Calculated properties

Calculations on PdAg3 (I4/mmm) with r²SCAN yield a heat of formation of -0.07 eV/atom. Calculations on LaPt5Ge3 (Cmc2_1, #36) with PBEsol yield a heat of formation of -0.69 eV/atom. With r²SCAN, we obtain for Ti2Ge3 (Immm) a heat of formation of -0.40 eV/atom. Calculations on Nb5AlSn2 (I4/mcm, #140) with r²SCAN yield a heat of formation of -0.29 eV/atom.